{"compound": "alpha-Al2O3", "space_group": "No. 167", "system": "Ca–Zn defect pair (Ca_{Al}–Zn_{Al}), charge -1, spin 1/2, about C1 symmetry, nucleus: Al with 6 O at 1.85 to 1.98 Å, 1.85 Å from the atom with the most spin", "method": "DD-PBE0 on HSE06 geometries", "²⁷Al CQ [MHz]": -2.16, "spin density integrated over the atom's Voronoi cell [electrons]": -0.005}
{"compound": "cubic Y2O3", "space_group": "Ia-3", "system": "F on O's site next to Ge on Y's site, in its lowest form at each charge", "method": "HSE06", "remark": "its two charges lie on unlike sites or axes; not checked against measurements", "(2+/0) charge transition level above the VBM [eV]": 3.33, "pressure coefficient of the energy separation from the VBM up to the (+2/0) level [meV/GPa]": 43, "pressure dependence of the (+2/0) level depth below EC, d(EC − ET)/dP [meV/GPa]": -14}
{"compound": "cyclo[CCCHCH(O)CH]* → CHCCCHCHO* on Rh(100)", "method": "harmonic transition-state theory on RPBE//rev-vdW-DF2", "log10 of the forward rate constant in s⁻¹ at 200 °C": 3.7, "log10 of the forward rate constant in s⁻¹ at 300 °C": 5.5, "log10 of the forward rate constant in s⁻¹ at 400 °C": 6.8, "log10 kb(300 °C) in s⁻¹, backward reaction": -2.4}
{"compound": "monoclinic ZrO2", "space_group": "No. 14", "system": "Al–Ta defect pair (Al_{Zr}–Ta_{Zr}), charge +1, spin 1/2, about C1 symmetry, nucleus: O with 1 Al at 2.07 Å and 2 Zr at 2.31 to 2.36 Å, with the most spin", "method": "HSE06", "remark": "a lower, rearranged state exists", "smallest-magnitude principal value of the ¹⁷O hyperfine tensor [MHz]": 78.9, "¹⁷O A-tensor eigenvalue of intermediate magnitude [MHz]": 79.8, "¹⁷O principal hyperfine coupling constant (largest in magnitude) [MHz]": -308, "core-polarization contribution to the ¹⁷O isotropic hyperfine coupling constant [MHz]": 111}